DFT results

Zn6SeS2Te3 in P31m, trigonal by Stillinger-Weber (force field) => Hill-averaged shear modulus GH 35.31 GPa, E_VRH 93.65 GPa, ω_max(Γ) of the simulation cell 412.0 cm^-1, ΔE_mix vs. P3m1 Zn2SeTe and P3m1 Zn2STe -1.332 meV per atom
TiWO4(100) surface in I-4m2, tetragonal, 3.9 Å thick layer by DFT-r2SCAN => workfunction 3.81 eV
SiGe in P63/mmc, hexagonal by optB88-vdW => calculated E_gap 0.45 eV [lab value: Si0.5Ge0.5 (alloy, amorphous): optical gap 1.43 eV (film, hydrogenated a-Si,Ge:H, about 50 at.% Ge, magnetron sputtered, Tauc plot)]
In5AsSb4(100) surface in I-4m2, tetragonal, 7.0 Å thick layer by PET-MAD-S 1.6 (machine-learned potential) => E_surf 0.51 J m-2
ZnHgS2(11-20) surface in P3m1, trigonal, 7.9 Å thick layer by HSE06@PBE => calculated Eg^dir 2.499 eV
KCsAs2F12 in P-1, triclinic by DFT-PBEsol => ΔHf -2.47 eV per atom
Al3ScN4 in Pmm2, orthorhombic, Pb atom occupying an Al lattice site (site 2 of 2), 1 in every 12 substituted by PET-OMat-S (machine-learned potential) => substitution energy 5.25 eV
SrFe2As2 (Sr-122), slab cut parallel to the (101) plane, thickness ≈ 8 Å by DFT-PBE (remark: doubtful) => workfunction 3.45 eV
Si3CGe2 in Imm2, orthorhombic by DFT-PBEsol => lattice parameter along the a axis 3.599 angstrom, lattice parameter b 10.94 angstrom, lattice constant c 5.166 angstrom
La2KRbTe4(010) surface in C2/m, monoclinic, 7.1 Å thick layer by DFT-PBE => ionization potential (IP) 4.09 eV
Y2O3, (100) film, about 11 Å thick, with S for the outermost O by DFT-r2SCAN => ionization potential (IP) 5.56 eV
Sr2Si (distrontium silicide) in Pnma, orthorhombic, P atom occupying a Si lattice site, 25% P doping by LAK => calculated largest gap near EF 0.758 eV, calculated energy separation between the highest filled and lowest empty states 0.000 eV
GaIn4Sb5 in R3m, rhombohedral by SevenNet-l3i5 (machine-learned potential) => Hill-averaged shear modulus GH 12.98 GPa, E_VRH 34.76 GPa, elastic constant C11 56.36 GPa, elastic constant C12 28.47 GPa, elastic constant C13 24.83 GPa, elastic constant C33 55.44 GPa
ZB gallium arsenide(110) surface, 12.2 Å thick layer by WC => CBM depth below vacuum 3.99 eV [lab value: electron affinity 4.07 eV (single crystal, (110) face, photoelectric threshold minus gap)]
Hf2SnSiO8 in P-1 by DFT-PBE => cell volume per atom 10.6 Å^3/atom
Hf4CN3 in R-3m, rhombohedral, B atom occupying a N lattice site (site 1 of 2), 1 in every 12 substituted by DFT-PBEsol => density of states N(E) averaged over approximately EF ± 0.4 eV 0.239 states/eV per atom